First-principles data

According to a search for surface states (r2SCAN), KCuH2 (I-42d) has a calculated reach of empty surface states into the gap of 0.52 eV, a calculated reach of filled surface states into the gap of 0.00 eV and a calculated part of the gap that surface states fill of 0.52 eV. At the a search for surface states (r2SCAN) level, RbPbSnTe2Cl (Pmn21) shows a calculated reach of empty surface states into the gap of 0.00 eV, a calculated reach of filled surface states into the gap of 0.00 eV and a calculated part of the gap that surface states fill of 0.00 eV.